{"formula": "ordered Ba0.5Sr0.5Mg5Ni2", "sg": "C2/m", "xc": "SCAN+rVV10", "remark": "doubtful: it includes the strain energy of another functional's geometry", "mixing energy relative to BaMg5Ni2 and SrMg5Ni2 in the Immm structure [meV atom⁻¹]": 1.509}